{"compound": "hexagonal Nb4Co6SiGe", "space_group": "No. 187", "method": "r2SCAN meta-GGA", "density of states within about 0.4 eV of the Fermi level [states/eV per atom]": 1.065}
{"compound": "Heusler TiPd2Al", "space_group": "No. 225", "system": "(110)-oriented surface, thickness t = 15.3 Å", "method": "EAM (force field)", "surface energy [J/m²]": 1.31}
{"compound": "CsRb2Ag3Bi2", "space_group": "R-3m", "system": "neutral Rb vacancy, 32-atom cell", "method": "HSE06 hybrid DFT", "computed widest gap near the Fermi level [eV]": 1.230, "computed gap between filled and empty levels [eV]": 0.000}
{"compound": "triclinic ScSe2", "space_group": "No. 2", "system": "nanosheet, 3 layers thick", "method": "rVV10", "remark": "doubtful", "mean electron mass [electron masses]": 0.96}
{"compound": "hexagonal Ru5Ni3", "space_group": "No. 187", "system": "Ag-on-Ru substitution (site 2 of 3), with 20% silver", "method": "DFT (PBEsol)", "density of states within about 0.4 eV of the Fermi level [states/eV per atom]": 1.252}
{"compound": "monoclinic RbSnCl2I", "space_group": "No. 11", "system": "(110)-oriented surface, thickness t = 9.2 Å", "method": "PBEsol+D3(BJ)", "electron affinity [eV]": 2.97}
{"compound": "hexagonal Sc2NbB6", "space_group": "No. 191", "method": "HSE06 hybrid DFT", "energy of formation [eV per atom]": -0.99}
{"compound": "tetragonal Y3Ru2Au", "space_group": "No. 123", "system": "(110)-oriented surface, thickness t = 4.8 Å", "method": "r2SCAN+D3(BJ)+SOC", "work function [eV]": 2.87}
{"compound": "tetragonal NbCu2Zn3", "space_group": "No. 123", "system": "(110)-oriented surface, thickness t = 6.0 Å", "method": "GAM", "remark": "doubtful: it includes the strain energy of another functional's geometry", "surface energy [J/m²]": 1.73}
{"compound": "monoclinic W3MoSSe7", "space_group": "No. 6", "system": "neutral Se vacancy defect (site 6 of 7), relative to the pure elements, supercell of 24 atoms", "method": "MS-B86bl", "remark": "doubtful: it includes the strain energy of another functional's geometry", "defect formation energy [eV]": 2.70}
{"compound": "cubic CoPTe", "space_group": "No. 198", "system": "(001)-oriented surface, thickness t = 11.5 Å", "method": "r2SCAN+rVV10", "electron affinity [eV]": 4.70}
{"compound": "tetragonal SrPd2SiAs", "space_group": "No. 107", "system": "neutral As vacancy defect, 25 atoms per supercell", "method": "DFT (PBEsol)", "density of states within about 0.4 eV of the Fermi level [states/eV per atom]": 0.492}
{"compound": "tetragonal CuAuO2", "space_group": "No. 98", "system": "Pb-on-Au substitution, on 1 of 8 sublattice sites", "method": "DFT (PBEsol)", "density of states within about 0.4 eV of the Fermi level [states/eV per atom]": 0.443}
{"compound": "β-Ga2Se3", "system": "I-on-Se substitution (site 2 of 3), on 1 of 30 sublattice sites", "method": "DFT-LDA", "remark": "doubtful: it includes the strain energy of another functional's geometry", "substitution energy [eV]": 1.21}
{"compound": "tetragonal LiSr2RuO6", "space_group": "No. 87", "system": "(100)-oriented surface, thickness t = 5.4 Å", "method": "DFT-LDA", "remark": "doubtful: it includes the strain energy of another functional's geometry", "surface energy [J/m²]": 1.43}
{"compound": "orthorhombic RbPO2H2", "space_group": "No. 62", "system": "Cs-on-Rb substitution, with 25% cesium", "method": "AK13", "computed widest gap near the Fermi level [eV]": 7.866, "computed gap between filled and empty levels [eV]": 7.866}